Computed values

Formula  Space group  Method  Index of refraction along a at a wavelength of 589 nm  Refractive index n along [010] at λ = 589 nm  Refractive index along the c axis at 589 nm
CdZn₄Te₄Se  Imm2, #44  r2SCAN+rVV10 shifted to the HSE06 gap  3.03  3.02  3.05